Calculated properties

Calculations on CdI2-type VTe₂ with vdW-DF-cx yield a computed band gap of 0.0 eV.

Calculations on Ga2BiTe (P-3m1) with r2SCAN+rVV10 yield a magnetization M of 0.0 Bohr magnetons per atom.